{"formula": "SrLa2Cu", "sg": "P4mm", "xc": "SG4", "lowest optical phonon at the zone centre (negative if imaginary) [cm⁻¹]": 55.41}
{"formula": "TaHf2W3", "sg": "P4/mmm", "case": "cell parameters taken from TaNb2W3", "xc": "GGA-PBEsol", "lowest optical phonon at the zone centre (negative if imaginary) [cm⁻¹]": 62.73}
{"formula": "CdHg4S5", "sg": "Imm2", "xc": "GGA-PBEsol", "lowest optical phonon at the zone centre (negative if imaginary) [cm⁻¹]": 23.41}
{"formula": "InGaSe2", "sg": "R-3m", "xc": "PET-OMAD-S (machine-learned potential)", "lowest optical phonon at the zone centre (negative if imaginary) [cm⁻¹]": 84.93}
{"formula": "MoRu2Ni", "sg": "P4/mmm", "xc": "HSE12s", "lowest optical phonon at the zone centre (negative if imaginary) [cm⁻¹]": 111.0}
{"formula": "PtTiCuAl3", "sg": "Pmm2", "xc": "GGA-PBEsol", "lowest optical phonon at the zone centre (negative if imaginary) [cm⁻¹]": 131.7, "electron-phonon coupling constant λ": 0.272, "electrons' mean free path at 300 K [nm]": 6.902}
{"formula": "MgCd4S3Te2", "sg": "R3m", "case": "on the lattice of MgZn4S3Te2", "xc": "r²SCAN", "lowest optical phonon at the zone centre (negative if imaginary) [cm⁻¹]": -33.03}
{"formula": "Rh2FeAl", "sg": "P4/mmm", "xc": "MACE-MPA-0 (machine-learned potential)", "lowest optical phonon at the zone centre (negative if imaginary) [cm⁻¹]": 119.6}
{"formula": "BSiAsN4", "sg": "R3", "xc": "GGA-PBEsol", "lowest optical phonon at the zone centre (negative if imaginary) [cm⁻¹]": 105.5, "mean electronic relative permittivity": 4.051, "long-wavelength refractive index (mean over directions)": 2.013, "birefringence (extraordinary less ordinary index)": 0.017}
{"formula": "PdCu4Sb", "sg": "F-43m", "case": "at 4 GPa", "xc": "r²SCAN", "lowest optical phonon at the zone centre (negative if imaginary) [cm⁻¹]": 47.53}
{"formula": "CuCd2InSe4", "sg": "Cm", "case": "+2% equibiaxial strain in (010)", "xc": "BEEF-vdW", "lowest optical phonon at the zone centre (negative if imaginary) [cm⁻¹]": 37.45}
{"formula": "CoCu2Ag2", "sg": "P3m1", "case": "at 16 GPa", "xc": "r²SCAN", "lowest optical phonon at the zone centre (negative if imaginary) [cm⁻¹]": 103.5}
{"formula": "LiCuGa2Se4", "sg": "I-4", "case": "under uniaxial strain of +1.5% in the [110] direction, other dimensions fixed", "xc": "GGA-PBEsol", "lowest optical phonon at the zone centre (negative if imaginary) [cm⁻¹]": 63.73}
{"formula": "MgZn3Se3Te", "sg": "P3m1", "xc": "MACE-MPA-0 (machine-learned potential)", "lowest optical phonon at the zone centre (negative if imaginary) [cm⁻¹]": 36.67}
{"formula": "Rb5AuO2Te", "sg": "P4/mmm", "case": "cell parameters taken from Rb5AgO2Te", "xc": "r²SCAN", "lowest optical phonon at the zone centre (negative if imaginary) [cm⁻¹]": 44.62}
{"formula": "Sn2Ge3SeTe4", "sg": "R3m", "case": "-0.8% equibiaxial strain in (11-20)", "xc": "r²SCAN+rVV10", "lowest optical phonon at the zone centre (negative if imaginary) [cm⁻¹]": 34.09}
{"formula": "AuPS2", "sg": "Pm", "xc": "r²SCAN+D3(BJ)", "lowest optical phonon at the zone centre (negative if imaginary) [cm⁻¹]": 103.6}
{"formula": "Ca2SrO3", "sg": "P-3m1", "xc": "rigid-ion Morse (force field)", "lowest optical phonon at the zone centre (negative if imaginary) [cm⁻¹]": 133.9}
{"formula": "SrTlAlTeSe3", "sg": "Aem2", "xc": "GGA-PBEsol", "lowest optical phonon at the zone centre (negative if imaginary) [cm⁻¹]": 34.19}
{"formula": "Au3In", "sg": "Pm-3m", "xc": "rev-vdW-DF2", "lowest optical phonon at the zone centre (negative if imaginary) [cm⁻¹]": 50.19}
{"formula": "FeBi2", "sg": "Pnnm", "xc": "GGA-PBEsol", "remark": "doubtful: it relaxed to a cell whose proportions differ from the given one's by over 8%", "lowest optical phonon at the zone centre (negative if imaginary) [cm⁻¹]": 65.91}
{"formula": "CdAlB4", "sg": "Immm", "xc": "GGA-PBEsol", "lowest optical phonon at the zone centre (negative if imaginary) [cm⁻¹]": 128.7, "electron-phonon coupling constant λ": 0.392, "electrons' mean free path at 300 K [nm]": 21.36}
{"formula": "BaCdTe2", "sg": "I-4m2", "xc": "GGA-PBEsol", "lowest optical phonon at the zone centre (negative if imaginary) [cm⁻¹]": 52.57}
{"formula": "Ru2CuPtO8", "sg": "Immm", "xc": "GGA-PBEsol", "lowest optical phonon at the zone centre (negative if imaginary) [cm⁻¹]": 63.89}
{"formula": "CaLa2HfO6", "sg": "R3", "xc": "SevenNet-l3i5 (machine-learned potential)", "lowest optical phonon at the zone centre (negative if imaginary) [cm⁻¹]": 103.5}
{"formula": "Tl4BiSb3", "sg": "I4/mmm", "xc": "rVV10", "lowest optical phonon at the zone centre (negative if imaginary) [cm⁻¹]": -83.06}
{"formula": "Cd5HgSSe5", "sg": "R3", "xc": "HSE06", "lowest optical phonon at the zone centre (negative if imaginary) [cm⁻¹]": 33.24}
{"formula": "HfCuGa5", "sg": "P4/mmm", "xc": "PET-OMat-S (machine-learned potential)", "lowest optical phonon at the zone centre (negative if imaginary) [cm⁻¹]": 73.69}
{"formula": "HgBeZn2S4", "sg": "R3m", "xc": "PET-OMat-S (machine-learned potential)", "lowest optical phonon at the zone centre (negative if imaginary) [cm⁻¹]": 30.10, "mean lattice thermal conductivity at 300 K [W/(m K)]": 2.222, "lattice thermal conductivity across the c axis at 300 K [W/(m K)]": 2.976, "lattice thermal conductivity along the c axis at 300 K [W/(m K)]": 0.715, "mean lattice thermal conductivity at 300 K with a single isotope of each element [W/(m K)]": 2.287}
{"formula": "YScGe2O7", "sg": "C2", "case": "-2.4% equibiaxial strain in (001)", "xc": "r²SCAN", "lowest optical phonon at the zone centre (negative if imaginary) [cm⁻¹]": 64.89}
{"formula": "fluorite CaF2", "case": "uniaxial [110] strain of +1%", "xc": "r²SCAN", "lowest optical phonon at the zone centre (negative if imaginary) [cm⁻¹]": 252.3, "mean electronic relative permittivity": 2.189, "long-wavelength refractive index (mean over directions)": 1.480, "measured": "unstrained CaF2 (Fm-3m): electronic permittivity 2.036 (extrapolated from visible refractive index, refractive index dispersion); unstrained CaF2 (fluorite, Fm-3m): refractive index 1.434 (visible light)"}
{"formula": "BaReF6", "sg": "R-3", "xc": "r²SCAN", "lowest optical phonon at the zone centre (negative if imaginary) [cm⁻¹]": 20.93}